Computed values

Au$_{2}$Er$_{7}$Te$_{2}$ (C2/m) / DFT-r2SCAN / Er 5d partial density of states at the Fermi level per eV per Er atom 0.71 / Au 5d partial density of states at the Fermi level per eV per Au atom 0.065 / Te 5s partial density of states at the Fermi level per eV per Te atom 0.009 / Te 5p partial density of states at the Fermi level per eV per Te atom 0.045